PBEsol ΔSCF on r2SCAN geometries predicts that a Si–vacancy defect pair (Si_Ge–V_O) in rutile germanium(IV) oxide (charge 0, atom: O with 1 Si at 1.67 Å and 2 Ge at 1.90 Å, 1.7 Å from the defect) (remark: such values missed their lab check) has an O 1s core-level shift relative to the perfect crystal of 0.70 eV.
PBEsol ΔSCF on r2SCAN+rVV10 geometries gives an O atom (in a molecule with no bond to the surface; bonded to C; accepting 2 H bonds from O) of intact adsorbed benzaldehyde on hydroxylated α-cristobalite SiO2(101) (single silanols, 4.9 OH/nm²) (coverage 0.61 per nm²) (remark: not checked against measurements) a core-level O 1s binding-energy shift (relative to O bonded to C in gaseous benzaldehyde) of 0.53 eV.